DFT results

low-density a-InGaZnO4 (ρ = 5.24 g/cm³), O atom (bonded to 1 Ga and 2 Zn; 3.44 Å from the defect) at an O vacancy (charge +2; the missing O was bonded to 1 In, 1 Ga and 1 Zn; nearest metals Ga at 2.1 Å, In at 2.4 Å, Zn at 2.4 Å, Zn at 2.8 Å and In at 3.2 Å); LAK on r²SCAN geometries (remark: such values missed their lab check; a learned potential made the glass); quadrupole coupling C_Q of ¹⁷O 3.83 MHz